Calculated properties

| Compound | Symmetry | System | Theory | Calculated Kane energy parameter of the lowest vertical band-to-band transition [eV] |
|---|---|---|---|---|
| orthorhombic NaIn4Br5 | Immm | gap: HSE06, wavelength: 589, thickness: 500 | r2SCAN+rVV10 | 2.33 |
| trigonal ordered La2SnBr0.5Cl1.5 | P3m1 | gap: HSE06, wavelength: 589, thickness: 500 | r2SCAN+rVV10 | 0.39 |
| rhombohedral barium hexafluoropalladate (BaPdF6) | R-3m | gap: HSE06, wavelength: 589, thickness: 500 | r2SCAN+rVV10 | 0.00 |
| PbBiO2Br | P4/mmm | gap: HSE06, wavelength: 589, thickness: 500 | r2SCAN+rVV10 | 0.02 |
| tetragonal KMgSb | P4/nmm | gap: HSE06, wavelength: 589, thickness: 500 | DFT (r2SCAN) | 0.00 |
| double perovskite Cs2AgGaBr6 | - | gap: HSE06, wavelength: 589, thickness: 500 | r2SCAN+rVV10 | 0.00 |
| orthorhombic ordered RbIn0.5Ga0.5H2 | Pmma | gap: HSE06, wavelength: 589, thickness: 500 | DFT (r2SCAN) | 0.45 |
| Pb3O4 | P42/mbc | gap: HSE06, wavelength: 589, thickness: 500 | DFT (r2SCAN) | 1.77 |